Simulation summary

With HSE, we obtain for N_O-H complex near the a-Al2O3/a-InGaZnO4 interface (z = 2.5 Å into amorphous InGaZnO4, with z = 0 at interface 1) (remark: one site in one model; the passivant doesn't stay bonded at the defect; this method missed its lab check) an isotropic N-14 hyperfine coupling constant of the atom with the largest spin density, charge state +5 of 43.4 MHz.
With HSE, we obtain for N on O's site with added H near the interface of amorphous SiO2 on amorphous InGaZnO4 (1.3 Å into the amorphous InGaZnO4 from interface 1) (remark: one site in one model; the passivant doesn't stay bonded at the defect; its depth differs with its charge; this method missed its lab check) an isotropic N-14 hyperfine coupling constant of the atom with the largest spin density, charge state +1 of 36.2 MHz.
With HSE, we obtain for an O vacancy with 2 N in place of 2 O beside it near the interface of amorphous Al2O3 on β-Ga2O3(-201) (1.1 Å into the β-Ga2O3 from interface 1) (remark: one site in one model; the defect moves or rebonds away from this site; this method missed its lab check) an isotropic N-14 hyperfine coupling constant of the atom with the largest spin density, charge state +1 of 31.3 MHz.